First-principles data

When an O atom (bonded to 1 Ga and 3 Zn; 3.46 Å from the defect) at interstitial H (charge -1; as H on metal; nearest metals Ga at 1.6 Å, Zn at 1.8 Å, Zn at 2.8 Å, Ga at 2.9 Å and Ga at 2.9 Å) in amorphous GaZnO_x (Ga/Zn = 1/2) is calculated with DFT (r2SCAN) (remark: not checked against measurements; a learned potential made the glass; usually not the lowest form at this charge; without the cell's charged background, about 0.2 eV higher per unit of positive charge; with the core hole its sign may differ), the initial-state O 1s core-level binding energy shift relative to the O average in the defect-free film is -0.05 eV and the initial-state O 1s core-level binding energy shift relative to the same atom in the defect-free structure is -0.28 eV.
When the etch step *AlH + *H → AlH2(g) (the Al is an adatom, and takes H from the terrace) on Al(111) + 8.2 H nm⁻² (terrace) (cell area 1.10 nm²) is calculated with RPBE//r2SCAN+rVV10 (remark: not checked against measurements; the open-shell product is less sure), the reaction energy including product desorption is 1.07 eV, the energy change on desorption of the gaseous product is 1.44 eV and the negative of the adsorption energy of the gaseous product in its most stable adsorbed form found is 1.64 eV.
When the gas-phase dissociative ionization e⁻ + ZrF4(NMe3) → ZrF3(NMe3) + F⁺ + 2 e⁻ is calculated with PBE0-D3(BJ)//ωB97X-D3(BJ) (remark: not checked against measurements), the 0 K thermochemical limit for the reaction is 24.04 eV.
When atomic Cl adsorbed on Rh(111) precovered with 7.0 Cl per nm² (1.01 nm² cell) is calculated with r2SCAN+rVV10//rev-vdW-DF2 (remark: the same calculation in rev-vdW-DF2 missed its lab check on clean surfaces; the slab's lower magnetic state isn't used), the E_ads (negative if bound) is -2.62 eV and the ΔE_ads relative to the clean surface (positive = weaker adsorption) is 1.19 eV.
When one Kr atom in Si2N2O in non-crystalline form (guest in the most stable position of one cell, its centre 2.63 Å from the nearest atom of the empty glass, nearest guest–host pair Kr–O at 2.82 Å) is calculated with r2SCAN+rVV10 (remark: not checked against measurements; a learned potential made the glass), the ΔE_sol (free gas → dissolved state, negative if exothermic) is 0.38 eV and the zero-point energy (ZPE) contribution to the energy of solution is 0.02 eV.
We ran r2SCAN+rVV10 on Gd,Ge-codoped t-HfO2 (P42/nmc) with 12.5% Gd and 6.25% Ge on the cation sublattice and 3.12% of O sites vacant for charge compensation (fully relaxed, single Hf26Gd4Ge2O62 SQS) (remark: this method missed its lab check; the tetragonal cell is distorted, and is tetragonal only on average) and found that its mean static dielectric constant at fixed strain is 31.5, its lowest eigenvalue of the clamped static dielectric tensor is 24.7, its middle principal static relative permittivity at fixed strain is 29.9 and its largest principal static dielectric constant at fixed strain is 39.9.
We ran r2SCAN-D4//ωB97X-D3(BJ) on the reaction IrO2(OH)2(g) + e⁻ → IrO2(OH)(g) + OH⁺(g) + 2e⁻ (remark: not checked against measurements) and found that its 0 K thermochemical limit for the reaction is 14.93 eV.
We ran transition-state theory on HSE06-D3(BJ)//r2SCAN+rVV10 on the reaction CH3O3S* + H2 → MeSO3H + H* at a full inhibitor layer of methanesulfonic acid (bound by MeSO3H + OH* → CH3SO3* + H2O; 3.6 per nm²) on amorphous Al2O3 with 7.2 OH per nm² (1.11 nm² cell, gas at 10 Pa) (remark: r2SCAN+rVV10 missed its lab check on layers' densities and losses; a lower path may exist; one patch of a glass that a learned potential made; the reference surface relaxed to a lower form; the slab has a lower form) and found that its Arrhenius activation energy at 250 °C, relative to the adsorbed state is 2.15 eV, its common logarithm of the forward reaction rate coefficient (per second, from the adsorbed state) at 250 °C is -10.2, its log10 of the rate constant of the reverse reaction in s⁻¹ at 250 °C is 7.1 and its lg of the reactive collision probability at the surface at 250 °C is -24.3.